Calculated properties

PdCo3 in No. 225
functional: PBE
net magnetic moment μ: 1.4 Bohr magnetons per atom

PbNiBO4 in No. 37
functional: r2SCAN
net magnetic moment μ: 0.3 Bohr magnetons per atom

FePd (iron palladium) in No. 166, alternating spin-up and spin-down (0001) planes
functional: r2SCAN
net magnetic moment μ: 0.0 Bohr magnetons per atom
measured: FePd (disordered fcc, Fm-3m): saturation moment per atom 1.5 μB (298 K, atomically disordered)

ZrCrN2 in No. 164
functional: LAK
remark: not the ground state
net magnetic moment μ: 0.6 Bohr magnetons per atom

Na2FeGaF7 in No. 74
functional: r2SCAN
net magnetic moment μ: 0.0 Bohr magnetons per atom

MnZnSb2O7 in No. 5, uniaxial strain ∥ [010]: +0.8%
functional: PBE
net magnetic moment μ: 0.5 Bohr magnetons per atom

Ag2SnV3O8 in Cc
functional: PBE+U
net magnetic moment μ: 0.0 Bohr magnetons per atom

FeCo3 in No. 164, P-3m1 configuration, 25% heteroatomic pairs
functional: PBEsol
net magnetic moment μ: 1.7 Bohr magnetons per atom

MgCuO2 in No. 38
functional: r2SCAN
net magnetic moment μ: 0.0 Bohr magnetons per atom

MnNi2Zn in Pmmm
functional: PBE
net magnetic moment μ: 1.1 Bohr magnetons per atom

Th2Co17 in R-3m, -3% uniaxial strain along [11-20]
functional: PBEsol
net magnetic moment μ: 1.2 Bohr magnetons per atom
measured: unstrained Th2Co17 (Th2Zn17 type, R-3m): saturation moment per atom 1.27 μB (0 K)

CoPd2Mn in No. 8
functional: PBE
net magnetic moment μ: 1.6 Bohr magnetons per atom

calcite-type ferric borate
functional: HSEsol
remark: not the ground state
net magnetic moment μ: 1.0 Bohr magnetons per atom

Ba3SrCo4O12 in Pm, spins alternating (001) planes
functional: r2SCAN
net magnetic moment μ: 0.0 Bohr magnetons per atom

VAlO3 in No. 161, alternating spin-up and spin-down (0001) planes
functional: PBE+U
net magnetic moment μ: 0.0 Bohr magnetons per atom

CoPdNi2 in No. 25, (010)-plane biaxial strain: +1.2%
functional: PBE
net magnetic moment μ: 0.9 Bohr magnetons per atom

NaFeSn2O6 in No. 15, (001) biaxial strain, ε∥ = +1.6%, ε⊥ = 0
functional: optB88-vdW
remark: not the ground state
net magnetic moment μ: 0.5 Bohr magnetons per atom

FeCo7 in No. 123
functional: r2SCAN
net magnetic moment μ: 1.9 Bohr magnetons per atom

Co2Pd in No. 164, ε = +1.5% along [0001], all other strain components zero
functional: PBE
net magnetic moment μ: 1.3 Bohr magnetons per atom

B2 CoFe in Pm-3m, -1.2% biaxial strain in the (001) plane
functional: PBEsol
net magnetic moment μ: 2.2 Bohr magnetons per atom
measured: unstrained CoFe (ordered CsCl type, Pm-3m): saturation moment per atom 2.5 μB (298 K, atomically ordered, approximate value)

GdPt2Al3 in No. 191
functional: PBE+U
net magnetic moment μ: 0.4 Bohr magnetons per atom

CrOBr (chromium oxybromide), nanosheet, in-plane εxx = εyy = -1.5%
functional: PBEsol
net magnetic moment μ: 1.0 Bohr magnetons per atom

PtCo3Si4 in No. 38
functional: PBE
net magnetic moment μ: 0.2 Bohr magnetons per atom

Fe4Co3Pd in No. 65
functional: PBEsol
net magnetic moment μ: 2.1 Bohr magnetons per atom